First-principles data

## AgAl7 in Cmmm
LDA results
remark: doubtful
average DOS within approximately ±0.2 eV of the Fermi level: 0.323 states/eV per atom

## BaLaV2O5 in P4/mmm
PBEsol+U results
average DOS within approximately ±0.2 eV of the Fermi level: 0.168 states/eV per atom
electron spin polarization in an energy window around EF: 53.20 %
highest spin moment of any atom: 2.038 μB